Simulation summary

r2SCAN gives W₂MoGeSi₅ in Cm, monoclinic a shortest distance from Mo to its first shell of neighbours of 2.590 Å and a longest distance from Mo to its first shell of neighbours of 2.651 Å.

PBEsol predicts that TaW2Mo3 in Pm has a shortest distance from Mo to its first shell of neighbours of 2.682 Å and a longest distance from Mo to its first shell of neighbours of 3.218 Å.

r2SCAN+rVV10 gives Mo₄S₃Te₅ in Cm, monoclinic a shortest distance from Mo to its first shell of neighbours of 2.422 Å and a longest distance from Mo to its first shell of neighbours of 2.740 Å.